Within r2SCAN+rVV10, a shorted capacitor of wurtzite Al0.67Sc0.33N (0001) between Al(111) electrodes (8 cation planes thick, ordered alloy with zigzag chains of the rarer cation, fcc Al strained to fit the film, abrupt single-domain model, with 1 N added for each outermost cation at its top interface, polarized away from the top interface, at the interface that the polarization points away from) (remark: not checked against measurements; an electrode reconstructed) is found to have a number of contacts per unit area between film N and electrode Al atoms of 50.6 per nm², a shortest contact distance between film N and electrode Al atoms of 1.86 Å, an interatomic distance averaged over N(film)···Al(electrode) contacts of 1.92 Å, a number of contacts per unit area between film Sc and electrode Al atoms of 10.9 per nm², a shortest contact distance between film Sc and electrode Al atoms of 2.91 Å and an interatomic distance averaged over Sc(film)···Al(electrode) contacts of 2.92 Å.
Within r2SCAN+rVV10, a short-circuited Al(111)/wurtzite GaN(0001)/Al(111) capacitor (8 cation planes thick, fcc Al strained to fit the film, single domain, at the interface that the polarization points away from) (remark: not checked against measurements; an electrode reconstructed; an interface reacted) is found to have a number of contacts per unit area between film N and electrode Al atoms of 41.8 per nm², a shortest contact distance between film N and electrode Al atoms of 1.83 Å, an interatomic distance averaged over N(film)···Al(electrode) contacts of 1.90 Å, a number of contacts per unit area between film Ga and electrode Al atoms of 11.4 per nm², a shortest contact distance between film Ga and electrode Al atoms of 2.49 Å and an interatomic distance averaged over Ga(film)···Al(electrode) contacts of 2.52 Å.